Simulation summary

- bismuth telluride iodide, nanosheet, both in-plane lattice constants changed by +0.75%: PET-OMAD-S (machine-learned potential) strain energy 0.574 meV per atom, mean normal membrane stress (tension positive) 0.222 N/m
- CdZnS2 (P3m1), +3% (10-10) biaxial strain, out-of-plane dimension fixed: Stillinger-Weber (force field) strain energy 20.13 meV per atom, ⟨σ∥⟩ (tension positive) 4.448 GPa
- carbon, nanosheet, both in-plane lattice constants changed by -1.5%: DFT (PBE) strain energy 15.89 meV per atom, mean normal membrane stress (tension positive) -6.651 N/m
- SrPbTi2O6 (P4/mmm), +1% biaxial strain in the (001) plane, other dimensions held: MACE-MPA-0 (machine-learned potential) strain energy 3.059 meV per atom, ⟨σ∥⟩ (tension positive) 3.847 GPa
- tungsten disulphide (P63/mmc), -1.5% [1-100] uniaxial strain: PET-OMat-S+D3(BJ) (machine-learned potential) strain energy 2.839 meV per atom, uniaxial stress (+ tensile, − compressive) -3.450 GPa
- YSc2In2N5 (R-3m), -1% biaxial strain in the (11-20) plane: MACE-MPA-0 (machine-learned potential) strain energy 2.558 meV per atom, ⟨σ∥⟩ (tension positive) -3.286 GPa
- Nb4S5Se3 (P3m1), +1% biaxial strain in the (0001) plane: PBE+D3(BJ) strain energy 2.458 meV per atom, ⟨σ∥⟩ (tension positive) 2.129 GPa
- Sn3GeSi2N8 (Pm), biaxial ε∥ = +0.75%, (010) plane: PET-OMat-S+D3(BJ) (machine-learned potential) strain energy 1.478 meV per atom, ⟨σ∥⟩ (tension positive) 2.257 GPa
- potassium chloride, biaxial ε∥ = -3.6%, (001) plane: DFT (PBEsol) strain energy 13.18 meV per atom, ⟨σ∥⟩ (tension positive) -2.192 GPa
- WS3 (Pm-3m), +4.5% biaxial strain in the (001) plane, other dimensions held: DFT (PBEsol) strain energy 70.54 meV per atom, ⟨σ∥⟩ (tension positive) 9.077 GPa
- Ti6AlSiC4 (P-6m2), +1% [1-100] uniaxial strain: PET-OMat-S (machine-learned potential) strain energy 1.074 meV per atom, uniaxial stress (+ tensile, − compressive) 2.802 GPa
- Sr2HfTiO6 (Fm-3m), +2.4% (111) biaxial strain, out-of-plane dimension fixed: MACE-MPA-0 (machine-learned potential) strain energy 17.84 meV per atom, ⟨σ∥⟩ (tension positive) 8.595 GPa
- HfZrN2 (P4/nmm), biaxial ε∥ = -1.2%, (110) plane: PET-MAD-S 1.6 (machine-learned potential) strain energy 6.103 meV per atom, ⟨σ∥⟩ (tension positive) -7.123 GPa
- W2MoO9 (Cmmm), biaxial ε∥ = +3%, (010) plane: DFT (PBEsol) (remark: doubtful) strain energy 37.26 meV per atom
- VTa2NbO8 (Cmm2), biaxial ε∥ = +2%, (001) plane: SevenNet-0 (machine-learned potential) strain energy 7.523 meV per atom, ⟨σ∥⟩ (tension positive) 4.971 GPa
- zinc germanium nitride (R3m), -2% [0001] uniaxial strain: DFT (PBE) strain energy 3.950 meV per atom, uniaxial stress (+ tensile, − compressive) -5.290 GPa